Simulation summary

Within DFT-PBEsol, a neutral Si vacancy (V_{Si}) (next to 4 Mo, 6 Si and 2 W) in MoTiW2Si4 (Pmm2) (cell size N_atoms = 32) is found to have a density of states within about 0.4 eV of the Fermi energy of 0.577 states/eV per atom.